HSE run on Ca5P8 (C2/m) finished: computed lowest direct bandgap = 1.91 eV
HSE run on Bi4Fe2O9 (C2) finished: computed lowest direct bandgap = 2.91 eV